formula	symmetry	theory	average nearest-neighbor distance at the 4-coordinate Au site [Å]
AuAlSSe	Pm	r2SCAN+D3(BJ)	2.642
AuCdAlS3	Cm	DFT-HSE06	2.576
Au2CdGeSe2Te2	No. 5	DFT-PBEsol	2.669
AuGaSeTe	Cc	DFT-PBEsol	2.642
Au2Al2SeS3	No. 5	DFT-HSE06	2.629